compound; space group; system; functional; remark; result
amorphous In-Ga-Zn-O (In:Ga:Zn = 1:2:1); -; "O atom (bonded to 3 Ga; 2.76 Å from the defect) at interstitial H (charge -1; as a hydroxyl; nearest metals Ga at 2.4 Å, Ga at 2.4 Å, In at 2.8 Å, Ga at 2.9 Å and Ga at 3.0 Å)"; LAK on r2SCAN geometries; "such values missed their lab check; a learned potential made the glass; it may ionize in a larger cell; metals trap two of the electrons, and in HSE06 such forms are almost never as stable as charge +1; includes a lasting rearrangement of the glass; the sign means little, as η is near 1"; ¹⁷O quadrupolar coupling constant C_Q 5.05 MHz
amorphous In-Ga-Zn-O (In:Ga:Zn = 2:1:3); -; O atom (bonded to 4 In at 2.12 to 2.26 Å), defect-free, quenched sample 7; r2SCAN with semicore states; "such values missed their lab check; a learned potential made the glass"; ¹⁷O quadrupolar coupling constant C_Q 2.00 MHz
α-cristobalite SiO2(101) with 4.9 NH2 per nm²; -; etch step (*O)3Si(OH) + H2O(g) + H2O(g) → (*O)2Si(OH)2 + *OH + H2O(g) (H2O breaking the Si-O back bond, with a second H2O as the proton's relay), 1.63 nm² cell; HSE06-D3(BJ)//r2SCAN+rVV10 with a ωB97M-V cluster correction; "not checked against measurements; a better way to the gas may need less; the surface is metastable, as it has a lower form"; desorption energy of the gas-phase product 0.40 eV
amorphous phase of CaMgSi2O6; -; reaction Mg-O + HF → Mg-F + H-O of one molecule with one Mg-O bond, at one 2 Å bond picked for a low transition state, with the attacked Mg bonded to 5 O, and the leaving O to 1 Si, 2 Mg and 1 Ca at angles of 93°, 113° and 118° to the bond; r2SCAN+rVV10; "a learned potential made the glass; other bonds change too; the molecule splits at another bond first; the attacked bond doesn't fully break"; ZPE-corrected minus uncorrected reaction energy (both measured from the free gas and the empty glass) 0.11 eV
amorphous In-Ga-Zn-O (In:Ga:Zn = 1:3:6); -; "Ga atom (bonded to 5 O; 3.52 Å from the defect) at an O vacancy with one H 3.6 Å away (charge -1; as H on metal; the missing O was bonded to 4 Zn; the metals nearest to the vacant site are Zn at 1.6 Å, In at 1.6 Å, Zn at 1.9 Å, Zn at 3.3 Å and Zn at 3.5 Å)"; LAK on r2SCAN geometries; "such values missed their lab check; a learned potential made the glass; metals trap two of the electrons, and in HSE06 such forms are almost never as stable as charge +1"; quadrupole interaction constant C_Q of the ⁷¹Ga nucleus 9.6 MHz
an O vacancy near the interface of Al2SiO5 on GaN(0001); -; 1.5 Å into the amorphous Al2SiO5 from interface 2, the N face, (000-1), of GaN against Al2SiO5, at a site bonded to 2 Al + 1 Si; DFT-HSE06; "one site in one model; a metastable level; this method missed its lab check; includes rebonding"; "ε_vert(+1→0) − E_VBM(GaN) 3.74 eV; E_relax after vertical transition (+1 → 0) 1.67 eV; ε_vert(0→+1) − E_VBM(GaN) 0.23 eV; E_relax after vertical transition (0 → +1) 1.85 eV; configuration coordinate displacement ΔQ for the +1/0 transition 12.2 amu^½ Å"
reconstructed OH-terminated amorphous InGaZnO4 after addition of HCl at 0.9 per nm²; -; recoil ejection of Cl from the surface, kick along the outward normal to the Cl atom, which has 1 Cl-In bond to the surface and is outermost, 1.16 nm² cell at 0 K; r2SCAN molecular dynamics; "not checked against measurements; it probably comes clear as an ion, and the cost of making it neutral is counted; a learned potential made the glass"; outward kinetic energy of escaped chlorine (estimated, 4.817 eV recoil) 0.10 eV
amorphous In-Ga-Zn-O (In:Ga:Zn = 1:3:2); -; "O atom (bonded to 2 Ga and 2 Zn; 3.01 Å from the defect) at an O vacancy holding one H (charge -1; as H on metal; the missing O was bonded to 2 Ga and 1 Zn; nearest metals Ga at 1.5 Å, Ga at 1.6 Å, Zn at 2.0 Å, Ga at 3.5 Å and Zn at 3.5 Å)"; DFT-r2SCAN; "such values missed their lab check; a learned potential made the glass; metals trap two of the electrons, and in HSE06 such forms are almost never as stable as charge +1"; "¹⁷O quadrupolar coupling constant C_Q -2.27 MHz; asymmetry parameter of the nuclear quadrupole interaction 0.66"
wurtzite ZnO; P63mc; Cu atom occupying a Zn lattice site neighboring an In atom occupying a Zn lattice site, charge +1, spin 1/2, about C1 symmetry, nucleus: Cu with 4 O at 1.91 to 2.14 Å, part of the defect and with the most spin; PBEsol on HSE06 geometries; -; spin density integrated over the atom's Voronoi cell 0.579 electrons
pristine ruthenium (0001) surface; -; one impact of a neutral 25 eV F atom, incident along the normal, on a line that passes 0.77 Å from Ru at the top and 1.30 Å from Ru 2.0 Å below the top, slab at 0 K, at the moment of the greatest force on the projectile; r2SCAN+rVV10 on r2SCAN geometries; "not checked against measurements; one trajectory, not a mean"; potential energy relative to the slab at rest and the projectile at infinity 13.78 eV
clean GaP(110); -; "reaction H2O(g) → OH* + H* (dissociative adsorption; OH goes to the Ga atom and H to the P atom) at two bonded surface atoms (bare Ga and bare P), 1.25 nm² cell"; r2SCAN+rVV10; charges from the smooth valence density; "Bader charge summed over the atoms from the gas phase, transition state -0.38 e; total Bader charge of the atoms that came from the gas, with the products adsorbed -1.06 e"
rutile SnO2; P42/mnm; Co atom occupying a Sn lattice site, charge +1, spin 1, about C2v symmetry, nucleus: Sn with 6 O at 2.04 to 2.13 Å, 3.58 Å from the atom with the most spin, mean of 2 alike; DFT-HSE06; the ground state is unsure; "spin density integrated over the atom's Voronoi cell 0.000 electrons; net p-electron spin within the atom's projector augmented-wave sphere -0.001 electrons; d-orbital spin population in the atom's PAW sphere -0.001 electrons"